r²SCAN gives tetragonal Ti$_{5}$N$_{4}$ (I4/m) a theoretical density of 5.19 g/cm3, an energy relative to competing phases of 13 meV atom⁻¹, an atomisation energy per atom of 6.54 eV per atom and an electronic DOS g(E$_{F}$) of 0.47 per eV per atom.

r2SCAN+rVV10 gives triclinic Ge$_{2}$Te$_{3}$ (P1) a BTE-calculated LTC along the a axis at room temperature using r2SCAN of 0.47 W m-1 K-1, a lattice contribution to the thermal conductivity along b at room temperature (Boltzmann transport, r2SCAN meta-GGA) of 0.56 W m-1 K-1, a lattice thermal conductivity κ$_{L}$ in the c direction at room temperature from the phonon BTE with the r2SCAN functional of 0.28 W m-1 K-1, a thermal-conductivity-weighted median phonon mean free path at room temperature from r2SCAN BTE calculations of 14.8 nm, an isotropic average of the lattice thermal conductivity tensor at room temperature without isotopic disorder (phonon Boltzmann equation, r2SCAN meta-GGA) of 0.43 W m-1 K-1 and a four-phonon contribution to the total scattering rate of heat-carrying phonons at room temperature (BTE, r2SCAN) of 21.0 %.